Nd2Cd7 intermetallic [P-3m1] by r²SCAN => density ρ 8.32 g/cm^3, formation energy ΔEcp relative to the most competing phases 56 meV per atom, electronic DOS g(EF) 0.30 per eV per atom
nickel germanide (Ni3Ge4) [C2/m] by r²SCAN => density ρ 7.88 g/cm^3, formation energy ΔEcp relative to the most competing phases 37 meV per atom, atomization energy per atom 4.40 eV atom⁻¹, electronic DOS g(EF) 0.41 per eV per atom
tungsten iron nitride (W3Fe3N) [Fd-3m] by r²SCAN => density ρ 14.13 g/cm^3, formation energy ΔEcp relative to the most competing phases 92 meV per atom, atomization energy per atom 6.14 eV atom⁻¹, electronic DOS g(EF) 0.75 per eV per atom
magnesium vanadium oxide (MgV2O5) [Pmmn] by r²SCAN+U => density ρ 3.70 g/cm^3, formation energy ΔEcp relative to the most competing phases 82 meV per atom
BaRhAl4 intermetallic [Pmma] by r²SCAN => density ρ 4.46 g/cm^3, formation energy ΔEcp relative to the most competing phases 14 meV per atom, atomization energy per atom 4.23 eV atom⁻¹, electronic DOS g(EF) 0.32 per eV per atom
barium palladium boride (BaPd4B) [Pnma] by MS2 => density ρ 9.32 g/cm^3, electronic DOS g(EF) 0.24 per eV per atom
ScSbO4 [Cmmm] by r²SCAN => density ρ 5.38 g/cm^3, formation energy ΔEcp relative to the most competing phases -83 meV per atom, atomization energy per atom 5.54 eV atom⁻¹
AuSbTe [C2/c] by r²SCAN+rVV10 => density ρ 9.09 g/cm^3, formation energy ΔEcp relative to the most competing phases -35 meV per atom, atomization energy per atom 3.16 eV atom⁻¹
Sr4Te3 [R-3m] by vdW-DF3-opt2 => density ρ 4.35 g/cm^3, formation energy ΔEcp relative to the most competing phases 60 meV per atom, electronic DOS g(EF) 0.24 per eV per atom
niobium iridium telluride (NbIrTe5) [Cmcm] by r²SCAN+rVV10 => density ρ 8.01 g/cm^3, formation energy ΔEcp relative to the most competing phases 68 meV per atom, atomization energy per atom 4.19 eV atom⁻¹, electronic DOS g(EF) 0.40 per eV per atom
Mg2Cd3In6 [C2/m] by MS2 => density ρ 6.99 g/cm^3, electronic DOS g(EF) 0.41 per eV per atom
Th2S3-type Ti2O3 [Pnma] by r²SCAN+rVV10 => density ρ 5.34 g/cm^3, formation energy ΔEcp relative to the most competing phases -42 meV per atom, atomization energy per atom 6.92 eV atom⁻¹ [experiment: Ti2O3 (R-3c): cohesive energy = 6.7 eV per atom (heat of atomization of crystalline solid); Ti2O3 (corundum, R-3c): density = 4486 kg/m³ (calculated density)]